First-principles data

| Crystal | Space group | Case | Method | Remark | Result |
|---|---|---|---|---|---|
| Al5BN3As3 | P3m1, trigonal | Se incorporated on the As sublattice (SeAs) (site 3 of 3), site fraction 1/12 | r2SCAN | - | ΔE_sub -0.25 eV |
| Tl2ScRbCl6 | R3, rhombohedral | Co incorporated on the Tl sublattice (CoTl) (site 1 of 2), site fraction 1/6 | BEEF-vdW | doubtful: it includes the strain energy of another functional's geometry | ΔE_sub 3.01 eV |
| Cu2La2O5 | Pbam, orthorhombic | As incorporated on the Cu sublattice (AsCu), site fraction 1/8 | r²SCAN+SOC | doubtful: it includes the strain energy of another functional's geometry | ΔE_sub -0.17 eV |
| BiCaSe2F | P4/nmm, tetragonal | - | HSE06+D3(BJ) | - | theoretical bandgap 1.14 eV |
| Pd8SbP2(100) | C2/m, monoclinic | thickness t = 3.5 Å | r2SCAN | - | mean nearest-neighbour distance 2.398 angstrom; film thickness t from the outermost nuclear positions 2.587 angstrom; shortest nearest-neighbor distance 2.308 angstrom |
| AlLa3Mg | - | (001)-cut slab, t_film ≈ 11 Å, surface ∥ parent {110}_tet, Lu replacing the outermost La | HSEsol | - | theoretical bandgap 0.00 eV |
| AgInSeTe | R3m | (11-20) surface, 4.4 Å film | HSE06 | - | VBM depth below vacuum 6.22 eV |
| Rh2WMg | P4/mmm, tetragonal | - | LDA | - | density of electronic states g(E) within roughly 0.2 eV on either side of the Fermi level 0.587 states/eV per atom; avg. Fermi velocity vF 5.749 10⁵ m/s; modulus of rigidity (Hill average) 107.1 GPa; E_Hill 271.7 GPa; elastic constant C11 399.8 GPa; elastic constant C12 95.50 GPa |
| SnGeSi4 | P3m1, trigonal | - | optB86b-vdW | - | density of electronic states g(E) within roughly 0.4 eV on either side of the Fermi level 0.091 states/eV per atom |
| GaRhY(010) | Pnma, orthorhombic | thickness t = 6.4 Å | HISS | - | E_vac − EF 3.53 eV |
| InCaN | - | (100)-cut slab, ~11 Å thick, indexed on the ordered crystal's axes, outermost In replaced by Hg | HSE06 | - | E_vac − EF 3.58 eV |
| Sn3GaCuO8 | Cm, monoclinic | neutral O vacancy (VO) (site 2 of 6), vs. pure elements, 26 atoms/cell | SevenNet-0 (machine-learned potential) | - | formation energy 3.10 eV |
| PtTaTe5 | P21/m, monoclinic | - | rVV10 | - | density of electronic states g(E) within roughly 0.4 eV on either side of the Fermi level 0.311 states/eV per atom |
| LaAgAl4Ge2 | R-3m | (10-10) surface, 6.1 Å film | HISS | doubtful | E_vac − EF 3.98 eV |
| akimotoite (MgSiO3) | R-3, rhombohedral | Fe incorporated on the Mg sublattice (FeMg), site fraction 1/8 | r²SCAN+rVV10 | - | net magnetic moment of the simulation cell (spin only) 4 μ_B; maximum site-projected spin moment 3.468 μ_B |
| chalcopyrite AlAgTe2 | - | Cr incorporated on the Ag sublattice (CrAg), site fraction 1/8 | PBEsol+DMFT | - | largest screened d-shell local moment in the paramagnetic phase 4.771 μ_B; maximum instantaneous local moment of a d shell 4.796 μ_B |
| HfTi3C3N | R3m | - | LAK | doubtful: it includes the strain energy of another functional's geometry | formation enthalpy -1.20 eV atom⁻¹ |
| TiGeTe4 | Cmc21, orthorhombic | 2D sheet, layer count 1 | HSE06+D3(BJ) | - | electron effective mass 0.28 m_0 |
| CsH6AsC2Se2 | C2/c, monoclinic | Ge incorporated on the As sublattice (GeAs), site fraction 1/4 | optB88-vdW | - | net magnetic moment of the simulation cell (spin only) 1 μ_B; maximum site-projected spin moment 0.447 μ_B |
| CoFe4(10-10) | P-3m1, trigonal | thickness t = 6.3 Å | PBEsol | doubtful | E_vac − EF 4.84 eV |
| SrKBr3 | R-3, rhombohedral | Se incorporated on the Br sublattice (SeBr), 4.17% Se-doped | rVV10 | - | theoretical widest gap in the density of states around EF 2.890 eV; theoretical HOMO-LUMO gap 0.399 eV |
| GaAgSc(11-20) | P63/mmc, hexagonal | thickness t = 4.4 Å | r²SCAN+rVV10 | - | surface formation energy 1.47 J/m² |
| In5PAs4(001) | I4/mmm, tetragonal | thickness t = 14.0 Å | HSE06 | doubtful: it includes the strain energy of another functional's geometry | surface formation energy 0.34 J/m² |
| AlZnCuPd(110) | F-43m, cubic | thickness t = 6.3 Å | HSE06 | - | theoretical bandgap 0.00 eV |
| SnGe3Te4 | R3m, rhombohedral | neutral Ge-on-Sn antisite defect (GeSn), vs. pure elements, 32 atoms/cell | r2SCAN | - | formation energy 0.36 eV |
| Ni4GeSi(100) | Pmn21, orthorhombic | thickness t = 5.6 Å | LDA | - | theoretical bandgap 0.00 eV |
| AuLaSi | P63/mmc, hexagonal | neutral Si vacancy (VSi), vs. pure elements, 24 atoms/cell | PET-OMAD-S (machine-learned potential) | - | formation energy 1.67 eV |
| ZnHg2Te3(100) | I-4m2, tetragonal | thickness t = 11.2 Å | r²SCAN+D3(BJ) | - | EA 4.13 eV |
| HgFeC4N4S4 | I-4 | neutral H interstitial, 28-atom cell | PBEsol+DMFT | - | largest screened d-shell local moment in the paramagnetic phase 3.632 μ_B; maximum instantaneous local moment of a d shell 3.721 μ_B |
| Co3Fe2 | R-3m, rhombohedral | - | PBEsol | not the ground state | formation enthalpy 0.07 eV atom⁻¹ |
| Pt4Co(10-11) | R-3m, rhombohedral | thickness t = 9.4 Å | PET-OMat-S (machine-learned potential) | - | surface formation energy 2.17 J/m² |
| PdRb2H6 | Fm-3m, cubic | neutral interstitial H (H_i), vs. pure elements, 36 atoms/cell | HSE06 | doubtful: it includes the strain energy of another functional's geometry | formation energy 0.91 eV |